Calculated properties

- alpha-aluminium oxide, complex of substitutional C on the Al site and substitutional C on the O site, lowest-energy configuration for each charge state: r2SCAN meta-GGA (remark: not checked against measurements) P$_{min}$ (q = -3, E$_{F}$ at VBM), lowest principal value of the elastic dipole tensor P$_{ij}$ (P > 0 for expansion) 4.6 eV, P$_{2}$ (principal elastic dipole components ordered P$_{1}$ ≤ P$_{2}$ ≤ P$_{3}$, positive = expansive), q = -3, E$_{F}$ = E$_{VBM}$ 28.7 eV, largest principal value of the elastic dipole tensor in charge state -3 with the Fermi level at the VBM (positive for lattice expansion) 40.9 eV
- 4H-silicon carbide in P6$_{3}$mc, complex of substitutional Al on the Si site and substitutional O on the C site, lowest-energy configuration for each charge state: r2SCAN meta-GGA (remark: not checked against measurements) P$_{min}$ (q = +1, E$_{F}$ at VBM), lowest principal value of the elastic dipole tensor P$_{ij}$ (P > 0 for expansion) -2.0 eV, P$_{2}$ (principal elastic dipole components ordered P$_{1}$ ≤ P$_{2}$ ≤ P$_{3}$, positive = expansive), q = +1, E$_{F}$ = E$_{VBM}$ 3.4 eV, largest principal value of the elastic dipole tensor in charge state +1 with the Fermi level at the VBM (positive for lattice expansion) 3.6 eV
- monoclinic hafnium dioxide, complex of substitutional C on the O site and substitutional Ca on the Hf site, lowest-energy configuration for each charge state: DD-r2SCAN (remark: the supercell may bias an open shell's anisotropy; not checked against measurements) P$_{min}$ (q = -1, E$_{F}$ at VBM), lowest principal value of the elastic dipole tensor P$_{ij}$ (P > 0 for expansion) 7.3 eV, P$_{2}$ (principal elastic dipole components ordered P$_{1}$ ≤ P$_{2}$ ≤ P$_{3}$, positive = expansive), q = -1, E$_{F}$ = E$_{VBM}$ 15.6 eV, largest principal value of the elastic dipole tensor in charge state -1 with the Fermi level at the VBM (positive for lattice expansion) 24.5 eV
- monoclinic ZrO2 in P21/c, Nb on Zr's site next to a vacancy of O, in its lowest form at each charge: DD-r2SCAN (remark: not checked against measurements) P$_{min}$ (q = +1, E$_{F}$ at VBM), lowest principal value of the elastic dipole tensor P$_{ij}$ (P > 0 for expansion) -9.6 eV, P$_{2}$ (principal elastic dipole components ordered P$_{1}$ ≤ P$_{2}$ ≤ P$_{3}$, positive = expansive), q = +1, E$_{F}$ = E$_{VBM}$ -8.2 eV, largest principal value of the elastic dipole tensor in charge state +1 with the Fermi level at the VBM (positive for lattice expansion) -4.0 eV
- zinc-blende GaAs in F-43m, Be on Ga's site next to Si on Ga's site, in its lowest form at each charge: HSE06 hybrid DFT lowest eigenvalue of the elastic dipole tensor in charge state 0 (positive for lattice expansion) -7.6 eV, intermediate eigenvalue of the elastic dipole tensor in charge state 0 (positive for lattice expansion) -7.6 eV, elastic dipole tensor, max. principal value (q = 0, > 0 for expansion) -7.5 eV
- wurtzite aluminum nitride in P6$_{3}$mc, complex of substitutional Be on the Al site and a vacancy on the Al sublattice, lowest-energy configuration for each charge state: HSE06 hybrid DFT (remark: the spin is unsure; not checked against measurements) P$_{min}$ (q = -1, E$_{F}$ at VBM), lowest principal value of the elastic dipole tensor P$_{ij}$ (P > 0 for expansion) -6.5 eV, P$_{2}$ (principal elastic dipole components ordered P$_{1}$ ≤ P$_{2}$ ≤ P$_{3}$, positive = expansive), q = -1, E$_{F}$ = E$_{VBM}$ 2.5 eV, largest principal value of the elastic dipole tensor in charge state -1 with the Fermi level at the VBM (positive for lattice expansion) 5.5 eV
- diamond cubic silicon, Te–vacancy pair, lowest-energy configuration for each charge state: HSE06 hybrid DFT P$_{min}$ (q = +1, E$_{F}$ at VBM), lowest principal value of the elastic dipole tensor P$_{ij}$ (P > 0 for expansion) -15.7 eV, P$_{2}$ (principal elastic dipole components ordered P$_{1}$ ≤ P$_{2}$ ≤ P$_{3}$, positive = expansive), q = +1, E$_{F}$ = E$_{VBM}$ 0.9 eV, largest principal value of the elastic dipole tensor in charge state +1 with the Fermi level at the VBM (positive for lattice expansion) 5.2 eV
- zinc-blende InP in F-43m, P on In's site next to Si on In's site, in its lowest form at each charge: DD-r2SCAN P$_{min}$ (q = +2, E$_{F}$ at VBM), lowest principal value of the elastic dipole tensor P$_{ij}$ (P > 0 for expansion) -14.3 eV, P$_{2}$ (principal elastic dipole components ordered P$_{1}$ ≤ P$_{2}$ ≤ P$_{3}$, positive = expansive), q = +2, E$_{F}$ = E$_{VBM}$ -13.6 eV, largest principal value of the elastic dipole tensor in charge state +2 with the Fermi level at the VBM (positive for lattice expansion) -3.7 eV
- HZO (HfZrO$_{4}$) in Pc, complex of substitutional Al on the Zr site and substitutional Y on the Zr site, ordered alloy, ground-state structure in each charge state: r2SCAN meta-GGA (remark: the pair may not be bound; not checked against measurements) P$_{min}$ (q = -2, E$_{F}$ at VBM), lowest principal value of the elastic dipole tensor P$_{ij}$ (P > 0 for expansion) -0.5 eV, P$_{2}$ (principal elastic dipole components ordered P$_{1}$ ≤ P$_{2}$ ≤ P$_{3}$, positive = expansive), q = -2, E$_{F}$ = E$_{VBM}$ 2.5 eV, largest principal value of the elastic dipole tensor in charge state -2 with the Fermi level at the VBM (positive for lattice expansion) 15.0 eV
- disilicon dinitride oxide (Si$_{2}$N$_{2}$O) in Cmc2$_{1}$, complex of substitutional F on the O site and substitutional F on the O site, lowest-energy configuration for each charge state: DD-r2SCAN (remark: the pair may not be bound; not checked against measurements) P$_{min}$ (q = -2, E$_{F}$ at VBM), lowest principal value of the elastic dipole tensor P$_{ij}$ (P > 0 for expansion) -21.5 eV, P$_{2}$ (principal elastic dipole components ordered P$_{1}$ ≤ P$_{2}$ ≤ P$_{3}$, positive = expansive), q = -2, E$_{F}$ = E$_{VBM}$ -3.9 eV, largest principal value of the elastic dipole tensor in charge state -2 with the Fermi level at the VBM (positive for lattice expansion) 0.7 eV